First-principles data

## interstitially dissolved F at the [001] symmetric tilt Σ5 (210) boundary in CsCl-type NiAl, one segregated atom for every 0.73 nm² of boundary
RPBE results
remark: not checked against measurements
change in ideal work of separation per segregant atom, Rice-Wang thermodynamic model, segregant at its most favourable site on either fracture surface (negative if embrittling): -2.88 eV

## gas-phase dissociative ionization e⁻ + MoOCl(OMe) → MoCl(OMe) + O⁺ + 2 e⁻
CCSD(T)//ωB97X-D3(BJ) results
remark: not checked against measurements; some of this molecule's thresholds have a large triples correction
reaction threshold energy from thermochemistry at 0 K: 20.34 eV

## splitting of Ir(CH2CHCH2)(CO)3* into co-products Ir(CH2CHCH2)(CO)2* and CO* on the (111) face of iridium
optB88-vdW//rev-vdW-DF2 results
remark: the same calculation in rev-vdW-DF2 missed its lab check; it probably has a faster way to split
E_TS relative to the gas-phase reactant: -3.73 eV

## InAs(110) surface without adsorbates, reaction Mg (adatom) + In (top layer) → Mg (top layer) + In (adatom) (an adatom's exchange into the top layer), 1.57 nm² slab cell
transition-state theory on RPBE//r²SCAN+rVV10 results
remark: not checked against measurements
log10 of the rate coefficient for crossing the barrier, in s⁻¹, at 400 °C: 6.1
log10 of the rate coefficient for crossing the barrier, in s⁻¹, at 550 °C: 7.3
log10 of the rate coefficient for crossing the barrier, in s⁻¹, at 700 °C: 8.1

## cubic Au1 Li2 Tl1 [No. 216], after r2SCAN structural relaxation
HSE06 + Boltzmann transport with a constant mean free path results
remark: the same calculation in r2SCAN missed its lab check; the lattice has imaginary phonons at 295 K in one or more functionals
ordinary Hall effect (OHE) coefficient at 295 K (weak field, negative for electrons): 0.614 ×10⁻¹⁰ m³/C

## scission of surface-bound CH3C(CH)CH into surface-bound CH3CCH and CH on the Al/Rh termination of RhAl(110)
harmonic transition-state theory on r²SCAN+rVV10//rev-vdW-DF2 results
remark: the same calculation in rev-vdW-DF2 missed its lab check on barriers; the saddle has no imaginary mode on a rigid slab; the barrier may be too low, as DFT didn't follow the whole path
log₁₀ of the forward rate constant k_f (s⁻¹) at 200 °C: 0.1
log₁₀ of the forward rate constant k_f (s⁻¹) at 300 °C: 2.4
log₁₀ of the forward rate constant k_f (s⁻¹) at 400 °C: 4.0
log10 k_b (s⁻¹ per site, unit coverages) at 300 °C: 1.6

## a-InGaZnO4, Ga atom (bonded to 4 O; 3.76 Å from the defect) at an O vacancy holding two H (charge 0; as two H on metals; the missing O was bonded to 1 Ga and 2 Zn; nearest metals Zn at 1.5 Å, Zn at 2.7 Å, Zn at 2.8 Å, Zn at 3.5 Å and Ga at 3.5 Å)
r2SCAN results
remark: not checked against measurements; a learned potential made the glass; the structure isn't a minimum in HSE06; includes a lasting rearrangement of the glass; with the core hole its sign may differ
initial-state Ga 1s binding energy relative to the average for gallium in the defect-free film: 0.02 eV
Ga 1s binding energy shift in the initial-state approximation, relative to the same atom without the defect: -0.23 eV

## wurtzite AlN co-doped with Li (8.33% of cation sites) and Si (16.7% of cation sites), fully relaxed Al36Si8Li4N48 supercell, one special quasi-random structure
r2SCAN results
longitudinal acoustic velocity along c (open circuit): 11.03 km s⁻¹

## H interstitial in amorphous In-Ga-Zn-O (In:Ga:Zn = 1:1:4), 156-atom model no. 3
DD-PBE0 + transition-state theory with r²SCAN prefactors results
remark: a learned potential made the glass; the activation energy is too high, to judge by measurements
common logarithm of the defect's diffusion coefficient in cm² s⁻¹, charge state +1, 100 °C: -16.4
common logarithm of the defect's diffusion coefficient in cm² s⁻¹, charge state +1, 200 °C: -13.3
common logarithm of the defect's diffusion coefficient in cm² s⁻¹, charge state +1, 300 °C: -11.3
common logarithm of the defect's diffusion coefficient in cm² s⁻¹, charge state +1, 400 °C: -9.9

## Pca2₁ Hf0.5Zr0.5O2 with 3.12% Ca on cation sites, compensated by vacancies on 1.56% of O sites, uniform cation-plane-crossing switching path through Pbcm (oxygen crosses), (111) film, ε_biax = +3%, one quasirandom Zr16Hf15CaO63 cell
r²SCAN+rVV10 results
transition-state cell volume normalised by the number of cation sites: 34.30 Å^3
calculated VBM–CBM gap (at the transition state): 3.9 eV

## diamond cubic Si [No. 227], pair made of carbon at a substitutional site and a nickel interstitial, charge 0, Cs symmetry, local vibrational mode: the 2nd highest of 3 found about its light atoms
HSE06 at r²SCAN's lattice results
remark: further local modes may be missing
harmonic frequency calculated in the 64-atom host supercell with one k-point: 594 1/cm

## (0001) face of AlN with NH2 on three quarters of the surface aluminum atoms and NH3 on the remainder, after MoF6 converts one N-H* site to N-MoF5* with loss of HF, reaction MoF5* + H2 → MoHF4* + HF, lateral cell area: 1.00 nm²
HSE06-D3(BJ)//r²SCAN+rVV10 results
remark: not checked against measurements; a lower path may exist; the polar slab has an unscreened field; the precursor's own reaction is doubtful; the reference surface relaxed to a lower form
activation barrier from the adsorbed state: 1.38 eV
energy of the transition state with respect to the separated reactants: 1.27 eV

## orthorhombic N2 O1 Si2 [No. 36], pair made of an aluminum-on-silicon substitution and a hydrogen interstitial, charge 0, atom: N with 1 H at 1.03 Å, 2 Si at 1.78 to 1.79 Å and 1 Al at 1.96 Å, 1.0 Å from the defect
PBEsol ΔSCF on r²SCAN geometries results
remark: such values missed their lab check
N 1s core-electron binding energy shift (ΔCEBE) relative to the pristine lattice: 1.69 eV

## CoCp2 adsorbed on amorphous SiO2 with 4.1 OH per nm², molecular adsorption, coverage 0.69 nm⁻²
r²SCAN+rVV10 results
remark: one small patch, and a learned potential made the glass; the surface is metastable, as it has a lower form
energy cost of deforming the surface to its adsorbed geometry: 0.13 eV
energy cost of distorting the adsorbate from its free geometry to its adsorbed geometry: 0.04 eV
interaction energy of the deformed adsorbate and surface: -1.05 eV
nonlocal dispersion contribution to the adsorption energy: -0.50 eV

## hydroxylated α-Al2O3(0001) (15.3 bridging OH/nm²), band of the bend of CH bonded to two C (mixed with the C-C stretch of CH bonded to two C; bend of OH bonded to two Al and Hf; the 2nd highest in wavenumber of 7 such; one mode per cell) at the reacting site after the step O-H* + Hf(MeCp)2Me(OMe) → O-Hf(MeCp)2(OMe)* + CH4, lateral cell size 1.4 nm²
PBEsol results
remark: such values missed their lab check in r2SCAN+rVV10; the product may have lower forms
harmonic frequency: 1110 1/cm

## gaseous SnHEt3, name: triethylhydridotin
ωB97M-V without VV10//ωB97X-D3(BJ) results
electric dipole moment: 0.64 D

## an isolated pair of neutral Sr and Tl atoms, lowest electronic state found, relative to the separate atoms
scalar-relativistic ωB97M-V results
remark: not checked against measurements; lacks spin-orbit coupling, which matters here
pair interaction energy at an interatomic distance of 3 Å: -0.079 eV

## ZrCl4/β-Si3N4(0001) with 6.0 F nm⁻² and 6.0 NH nm⁻², molecular adsorption, coverage 0.67 nm⁻²
r²SCAN+rVV10 results
energy cost of deforming the surface to its adsorbed geometry: 0.06 eV
energy cost of distorting the adsorbate from its free geometry to its adsorbed geometry: 0.17 eV
interaction energy of the deformed adsorbate and surface: -0.91 eV
nonlocal dispersion contribution to the adsorption energy: -0.39 eV
ΔZPVE upon adsorption: 0.02 eV
highest harmonic wavenumber of the adsorbate: 414 1/cm

## the reaction MoO2Cl2* → MoOCl2* + O* on Si-terminated tetragonal MoSi2(112) precovered with 8.1 Cl per nm², 1.24 nm² cell
optB88-vdW//rev-vdW-DF2 results
remark: the same calculation in rev-vdW-DF2 missed its lab check on clean surfaces' barriers; the layer has a lower arrangement that the search missed; the surface itself rearranges; the layer rearranges into a higher form than its reference, and a lower one may exist; may include a further rebuilding of the surface
E_TS relative to the gas-phase reactant: -0.74 eV
transition-state energy relative to that on the clean surface, both referenced to the gas phase: 1.81 eV

## 4H-SiC, tungsten-on-silicon substitution, 4H polytype, charge -1, spin 3/2, on the hexagonal site of Si, about C3v symmetry, nucleus: C with 3 Si at 1.84 to 1.85 Å and 1 W at 2.09 Å, 2.09 Å from the atom with the most spin
HSE06 results
carbon-13 contact hyperfine coupling: -8.13 MHz
dipolar ¹³C hyperfine coupling constant T (A∥ = a_iso + 2T): 0.34 MHz
Voronoi spin population of the atom: 0.097 electrons
PAW-sphere s spin population of the atom: -0.003 electrons
site-projected net spin of p character (PAW sphere): 0.004 electrons

## the reaction PH2* → PH* + H* on Mo(110)
rev-vdW-DF2 results
remark: this method missed its lab check
activation energy from the adsorbed reactant: 0.01 eV

## a free-standing (111) film of 5 cation layers cut from monoclinic (P21/c) HfO2, at +3% biaxial strain, bare
r²SCAN+rVV10 results
remark: this method missed its lab check
interlayer relaxation between cation layers 1 and 2 relative to the bulk (numbered from the surface, averaged over both faces): -0.4 %
interlayer relaxation between cation layers 2 and 3 relative to the bulk (numbered from the surface, averaged over both faces): 0.1 %

## the reaction IrI2* → IrI* + I* on Si-terminated IrSi(011) (axes b < a < c)
RPBE//rev-vdW-DF2 results
remark: this method puts whole depositions too far uphill
energy change of the surface reaction, each species adsorbed on its own: -0.12 eV

## interstitial C at the (110) twin boundary in NiSi with the MnP structure, one segregated atom for every 0.68 nm² of boundary
PBEsol results
remark: not checked against measurements
minimum segregation energy over all sites, referenced to an interstitial site in bulk NiSi (negative = attractive): -0.73 eV